Within r2SCAN+U, LaMn4O(BO3)3(010) [Cm] (O-terminated, with B beneath) is found to have an outward shift δz of outer O atoms with respect to mid-slab of -0.42 Å. Within r2SCAN+rVV10 with HSE06 band edges, strontium-site lithium in SrLaAgSe2S [Cmcm] (remark: further charges may be stable) is found to have a number of unpaired electrons (q = 0) of 1 and a number of unpaired electrons (q = -1) of 0.00. Within r2SCAN+rVV10, a random substitutional alloy of CdS0.625Te0.375 [P63mc] is found to have an average nearest-neighbor distance d(Cd–S) of 2.56 Å and an average nearest-neighbor distance d(Cd–Te) of 2.79 Å. Mg2WO5(100) [Cmcm] (Mg2WO5-terminated, with Mg2WO5 beneath) was studied in r2SCAN, where its scalar surface stress ½ Tr f (positive if tensile) equals -0.2 N/m. Within r2SCAN+rVV10 with HSE06 band edges, selenium-site oxygen in GeAsSe [C2/m] (in the growth that favours it most) is found to have a formation energy at the VBM for charge state 0 of 0.90 eV. Within r2SCAN with HSE06 band edges, the lithium interstitial in KPO3 [P21/c] (remark: further charges may be stable) is found to have a number of unpaired electrons (q = +1) of 0.00 and a number of unpaired electrons (q = 0) of 1. Experiment gives CdS (P63mc) an electron affinity of 4.5 eV (approximate value). Within r2SCAN+rVV10, CdS(01-12) [R3m] (terminated by half a layer of S, with Cd and Cd beneath, from the bulk band edges) is found to have an E_vac − E_CBM of 5.0 eV. δ-Gd2Si2O7 [Pnma] was studied in r2SCAN, where its calculated direct band gap equals 4.96 eV. Within r2SCAN with HSE06 band edges, Si on V's site in scheelite-type YVO4 [I41/a] (remark: further charges may be stable) is found to have a no-phonon line energy for electron trapping by the defect in charge state 0 of 3.12 eV, a reorganisation energy λ for electron capture by a centre of charge 0 of 1.05 eV, an average phonon energy ⟨ħω⟩ for electron trapping at a defect of charge 0 of 62 meV, a Huang–Rhys factor (lower bound) for electron capture in the 0 charge state of 17.1, a classical barrier for electron capture by multiphonon emission at a center of charge 0 of 1.02 eV and an Eem (radiative e⁻ capture, initial charge 0) of 2.07 eV. The (110) surface of RuAl6 [Cmcm] (ending in Al over 2 Al) was studied in r2SCAN, where its surface energy per unit area equals 1.4 J m-2. Zinc-site lithium in Zn3(AsO4)2 [P21/c] (site 4e at 0.02 0.14 0.61, in the growth that favours it most) was studied in r2SCAN with HSE06 band edges (remark: further charges may be stable), where its ΔHf (EF = E_VBM + Eg/2) equals 0.94 eV. Within r2SCAN, a dilute Cu solute in B2 FeRh [Pm-3m] (remark: it replaces Fe) is found to have a ΔH_sol at saturation of -0.09 eV and a volume change of the host lattice of -0.7 Å³ per solute atom.